First-principles data

Formula, Symmetry, System, Theory, Remark, Result
gaseous WCp(CO)2, -, name: dicarbonyl(cyclopentadienyl)tungsten, ωB97M-V//ωB97X-D3(BJ), a ground state's spin is unsure, change in the cation's energy on relaxing from the neutral's geometry -0.31 eV; change in the anion's energy on relaxing from the neutral's geometry -0.14 eV
the reaction CH3CH(C)NCHCNCCH2* + O* → CH3CH(C)NCHCNCCH* + OH* on Ni(111), -, -, optB88-vdW//rev-vdW-DF2, the same calculation in rev-vdW-DF2 missed its lab check, activation barrier from the separately adsorbed reactants 1.03 eV
anatase cell of 8 TiO2 units in which aluminum replaces 2 of the titanium atoms and 1 oxygen atom is missing, -, "lowest arrangement found, (101) film at 0% biaxial strain, space group P-1, the ideal anatase cell's axes, single domain at 0 K and fixed strain", LDA, the same calculation in r2SCAN+rVV10 missed its lab check; the anatase cell is partly reconstructed; for one orientation of the dopants; its symmetry isn't settled, mean static permittivity 18.7; static permittivity normal to the film 16.1; static permittivity along a 16.8; static permittivity along b 20.7; static permittivity along c 18.4
an isolated pair of neutral O and Te atoms, -, "lowest electronic state found, relative to the separate atoms", scalar-relativistic LDA, not checked against measurements, interaction energy (0.2 Å apart) 7686.1 eV; interaction energy (0.25 Å apart) 4735.6 eV; interaction energy (0.3 Å apart) 3112.0 eV; interaction energy (0.35 Å apart) 2164.3 eV; interaction energy (0.4 Å apart) 1561.2 eV; interaction energy (0.45 Å apart) 1140.7 eV
amorphous Al2O3 with 7.2×10¹⁴ OH/cm², -, "reaction InMe3 → InC2H6* + CH3* (InMe3 = trimethylindium), 1.11 nm² slab cell, gas phase at 10 Pa", transition-state theory on HSE06-D3(BJ)//r²SCAN+rVV10, "r2SCAN+rVV10 missed its lab check on sticking probabilities; includes a surface proton's move; one patch of a glass that a learned potential made; the product can fall back, so it assumes a further step that takes 1 s; the slab has a lower form", "log10 of the net rate per site in s⁻¹, ignoring competing reactions (150 °C) -1.1; log10 of the net rate per site in s⁻¹, ignoring competing reactions (250 °C) -3.0; log10 of the net rate per site in s⁻¹, ignoring competing reactions (350 °C) -5.0; log10 of the net rate per site in s⁻¹, ignoring competing reactions (450 °C) -6.4"
Σ13 (31-40)[0001] symmetric tilt grain boundary in hcp Re, -, -, r²SCAN, -, "radius of the largest interstitial hole, to the nearest nucleus 2.20 Å"
amorphous In-Ga-Zn oxide (In:Ga:Zn = 1:2:1), -, "O atom (bonded to 3 In and 1 Zn; 3.88 Å from the defect) at an O vacancy (charge 0; the missing O was bonded to 1 In, 1 Ga and 1 Zn; nearest metals Ga at 1.6 Å, Zn at 1.8 Å, In at 2.0 Å, Zn at 3.4 Å and Ga at 3.5 Å)", HSE06 on r²SCAN geometries, such values missed their lab check; a learned potential made the glass, quadrupole coupling C_Q of ¹⁷O -2.66 MHz
CH3CNCH* → CH3CNC* + H* step on the Ni-terminated δ-Ni2Si(100) slab (axes b < a < c), -, -, rev-vdW-DF2, not checked against measurements, reaction energy (each species adsorbed separately) 0.18 eV
tetragonal Al2Cu, I4/mcm, "freestanding [001]-oriented nanowire, 0.96 nm in diameter,, 24 atoms per unit cell, composition Al16Cu8", r²SCAN, -, share of the bulk's bonds lost in the ideal cut (bonds of up to 3.06 Å) 23 %; share of undercoordinated atoms in the ideal cut 75 %
the gas-phase reaction B(NEt2)3 → B(NHEt)(NEt2)2 + C2H4, -, -, ωB97M(2)//PBE0-D3(BJ), not checked against measurements, reaction enthalpy at 298 K 75.4 kJ/mol
Ge(110) with a single hydrogen atom chemisorbed on each first-layer germanium atom, -, "etch step (*Ge)(*GeH)GeF2 + F2(g) → (*Ge)GeF3 + *GeHF (F2 breaking the Ge-Ge chain bond; once the site has reacted with 1 HF), cell area 1.36 nm²", r²SCAN+rVV10, not checked against measurements, "reaction energy (from the separated reactants to the product) -5.92 eV; reaction energy (from the separated reactants to the product, at the best site found) -6.23 eV"
clean (0001) surface of ruthenium, -, "reaction Hf(NEtMe)4 → Hf(NEtMe)3* + NEtMe* (Hf(NEtMe)4 = tetrakis(ethylmethylamido)hafnium) at a full inhibitor layer of pyridine (bound by pyridine → pyridine*; 2.5 per nm²), surface cell area 1.57 nm²", rev-vdW-DF2//r²SCAN+rVV10, "not checked against measurements; an unconfirmed saddle; the inhibitors move aside, over an unknown barrier", "transition-state energy (relative to the separated reactants) 0.58 eV; activation barrier (from the adsorbed state) 0.75 eV; shift of the transition-state energy by the inhibitor (inhibited less uninhibited surface, each at its best site) 2.90 eV"
one Ag atom on free-standing monolayer 1H-WS2 with two neighbouring S vacancies in the upper face, -, -, HSE06+rVV10 on r²SCAN+rVV10 geometries, the same calculation in r2SCAN+rVV10 missed its lab check, "binding energy (at its deepest site, against the free atom, positive if bound) 2.43 eV; energy relative to the free atom (at the transition state for passing through) 3.74 eV; energy relative to an adatom on the pristine sheet (at its deepest site) -1.86 eV; energy relative to an adatom on the pristine sheet (at the transition state for passing through) 4.30 eV"
gas-phase dissociation GeH2(SMe2)⁻ (in loosely held pieces) → GeH(SMe2) + H⁻, -, -, ωB97M-V//ωB97X-D3(BJ), not checked against measurements, dissociation energy at 0 K 2.59 eV
β-Si3N4, -, "phosphorus interstitial migration, path: the lowest for long-range travel along one line, charge -1", r²SCAN, not checked against measurements, migration barrier at a hydrostatic volume change of -1.5% 0.705 eV; migration barrier at a hydrostatic volume change of +1.5% 0.784 eV; migration barrier at -2% biaxial strain in the (001) plane 0.632 eV; migration barrier at +2% biaxial strain in the (001) plane 0.827 eV; migration barrier at -1% strain under uniaxial stress along [100] in the most favourable orientation 0.654 eV; migration barrier at +1% strain under uniaxial stress along [100] in the most favourable orientation 0.696 eV
non-crystalline sp² BN, -, "reaction B-N + NH3 → B-NH2 + H-N of one molecule with one B-N bond, at a typical 1.46 Å bond making B–N–B angles of 106° and 128°, target B bonded to 3 N, leaving N to 3 B", rev-vdW-DF2 on r²SCAN+rVV10 geometries, the same calculation in r2SCAN+rVV10 missed its lab check on reaction energies; the glass is a bond-switching model; other bonds change too, "reaction energy (from the free gas and the empty glass, negative if favourable) 0.05 eV"